DFT results

Within DFT-r2SCAN, an O atom (bonded to 1 In, 1 Ga and 2 Zn; to 1 In, 1 Ga and 1 Zn without the defect; 2.52 Å from the defect) at an O vacancy holding two H (charge +2; as one H on metal and a hydroxyl; the missing O was bonded to 1 Ga and 2 Zn; nearest metals Ga at 2.1 Å, Zn at 2.2 Å, Zn at 2.5 Å, Zn at 3.3 Å and Ga at 3.9 Å) in low-density amorphous structure of InGaZnO4 at 5.53 grams per cubic centimetre (remark: not checked against measurements; a learned potential made the glass; without the cell's charged background, about 0.2 eV higher per unit of positive charge; with the core hole its sign may differ) is found to have an initial-state oxygen 1s core-electron binding energy minus its mean value in the film without defects of 0.85 eV and an initial-state ΔBE(O 1s) vs. the same atom without the defect of 0.98 eV.